Calculated properties

hybrid DFT (HSE06) predicts that AuBr6Pd2 (space group C2/m, monoclinic) has a calculated least direct gap of 1.15 eV and a calculated band gap with spin-orbit coupling of 1.02 eV.

DFT (r2SCAN) gives silver selenide (space group Pnma, orthorhombic) a calculated least direct gap of 0.13 eV. Experimentally, Ag2Se (β, orthorhombic, P212121) has a band gap of 0.15 eV (bulk).

hybrid DFT (HSE06) gives Ba3SiBr2 (space group Immm) a calculated least direct gap of 0.27 eV, a calculated band gap with spin-orbit coupling of 0.21 eV and a calculated least direct gap with spin-orbit coupling of 0.27 eV.

hybrid DFT (HSE06) gives H5NO7Se2V (space group P2_1/m, monoclinic) a calculated least direct gap of 3.70 eV.

hybrid DFT (HSE06) predicts that Ca3Cl8Ge (space group R-3m, rhombohedral) has a calculated least direct gap of 4.92 eV and a calculated band gap with spin-orbit coupling of 4.64 eV.

hybrid DFT (HSE06) gives Cl9RbW3 (space group P-3, trigonal) a calculated least direct gap of 1.49 eV.

hybrid DFT (HSE06) predicts that Cl7Lu3S (space group P3m1, trigonal) has a calculated least direct gap of 4.95 eV and a calculated band gap with spin-orbit coupling of 4.92 eV.

hybrid DFT (HSE06) predicts that PbVSbO6 (space group P312) has a calculated least direct gap of 1.61 eV, a calculated band gap with spin-orbit coupling of 1.58 eV and a calculated least direct gap with spin-orbit coupling of 1.58 eV.

hybrid DFT (HSE06) gives AuBaO6Se2 (space group C2/c, monoclinic) a calculated least direct gap of 2.36 eV and a calculated band gap with spin-orbit coupling of 2.29 eV.

hybrid DFT (HSE06) predicts that RbLi3Te2 (space group C2/m) has a calculated least direct gap of 3.29 eV, a calculated band gap with spin-orbit coupling of 3.02 eV and a calculated least direct gap with spin-orbit coupling of 3.10 eV.

hybrid DFT (HSE06) predicts that LiSe2TlZn (space group C2/m, monoclinic) has a calculated least direct gap of 2.26 eV, a calculated band gap with spin-orbit coupling of 2.00 eV and a calculated least direct gap with spin-orbit coupling of 2.12 eV.

DFT (r2SCAN) gives BaCe2MnN4 (space group Cmcm, orthorhombic) a calculated least direct gap of 0.47 eV.

hybrid DFT (HSE06) gives double perovskite strontium aluminum tantalate (space group Fm-3m, cubic) a calculated least direct gap of 5.23 eV, a calculated band gap with spin-orbit coupling of 5.13 eV and a calculated least direct gap with spin-orbit coupling of 5.13 eV.

hybrid DFT (HSE06) gives Rb2TaBr4Cl2 (space group C2/m) a calculated least direct gap of 1.56 eV.

hybrid DFT (HSE06) gives Cs2O8P2Sn (space group P-3, trigonal) a calculated least direct gap of 5.75 eV, a calculated band gap with spin-orbit coupling of 5.73 eV and a calculated least direct gap with spin-orbit coupling of 5.73 eV.

hybrid DFT (HSE06) predicts that KPbLaBr6 (space group P-31c) has a calculated least direct gap of 5.19 eV, a calculated band gap with spin-orbit coupling of 4.25 eV and a calculated least direct gap with spin-orbit coupling of 4.27 eV.